We ran PET-OMat-S (machine-learned potential) on ordered Cu2SiTe2.5S0.5 (Cm) and found that its E_form is -0.1 eV per atom. When LiScAuIn (F-43m) is calculated with DFT (r2SCAN), the E_form is -0.7 eV per atom.